First-principles data

| Crystal | Space group | System | Functional | Remark | Result |
|---|---|---|---|---|---|
| Ge2Bi2Se5 | Cm | (010) face, 5.7 Å film | TM | doubtful: it includes the strain energy of another functional's geometry | E_surf 0.16 J/m2 |
| ilmenite-type ZnGeO3 | R-3 | - | HSE06 | - | average electron effective mass 0.27 m_0 |
| MgPd5Ag4 | P4/mmm | - | PBEsol | without LO-TO splitting | ω_max(Γ) 279 cm^-1 |
| HfNiAl | P-62m | (10-10) surface, 17.7 Å film | PBEsol | - | E_surf 2.43 J/m2 |
| W3MoS5Te3 | Pm | Cl atom occupying a S lattice site (Cl_S) (site 4 of 5), 1 in 10 | r2SCAN+D3(BJ)-ATM | - | ΔE_sub 1.18 eV |
| U2Ni2In | P4/mbm | (100) face, 7.4 Å film | PBEsol | - | E_surf 1.78 J/m2 |
| La3GeS2 | Immm | (100) face, 8.5 Å film | r²SCAN | - | electronic DOS in a window of about ±0.2 eV centered on the Fermi energy 0.541 states/eV per atom |
| YCuSnS3 | Ama2 | Zn atom occupying a Cu lattice site (Zn_Cu), 1 in 6 | HSE06 | - | computed largest spacing between adjacent energy levels near the Fermi level 2.087 eV; computed E_gap (HOMO-LUMO) 0.000 eV |
| Nb6ZrV2Cr3 | Cmmm | - | PBEsol | - | polycrystalline longitudinal sound velocity 5.002 km s⁻¹; transverse sound velocity v_t of the polycrystalline aggregate 1.373 km s⁻¹; Debye temperature from elastic wave velocities 187.1 K |
| Zr2Ti3Ir | R-3m | W substituting for Ti, 1 in 12 | HSE06 | - | electronic DOS in a window of about ±0.4 eV centered on the Fermi energy 0.873 states/eV per atom |
| BaCaSn | Pnma | (001) surface, 14.3 Å film | HSE06 | - | average nearest-neighbor distance ⟨d_NN⟩ 3.313 Å; slab thickness d between the centres of the outermost atoms 13.25 Å; shortest interatomic distance 3.166 Å |
| MnRh4AuGa2 | P4/mmm | - | PBEsol | - | a-axis length 4.002 Å; c 6.907 Å |